Within PBEsol, a 2D sheet of Br$_{2}$Zn is found to have a mean in-plane stiffness (2D Young's modulus) of 35.27 N/m. A 2D sheet of InS was studied in LDA, where its mean in-plane stiffness (2D Young's modulus) equals 59.85 N/m. A sheet of InSe was studied in PET-OMAD-S (machine-learned potential), where its mean in-plane stiffness (2D Young's modulus) equals 45.46 N/m. Within PBEsol, a 2D sheet of Se$_{2}$SnZn is found to have a mean in-plane stiffness (2D Young's modulus) of 49.62 N/m.